cesium lead iodide (Cmcm, orthorhombic), under biaxial strain of +1.6% in the (001) plane by MS2 -> median optical transition energy E_med 4.836 eV, strain energy 1.374 meV atom⁻¹, mean in-plane stress (negative in compression) 0.301 GPa
Sr2CaSe3 (Cmcm), +2.25% shear strain between [001] and [010] by HSEsol -> theoretical lowest direct bandgap 2.638 eV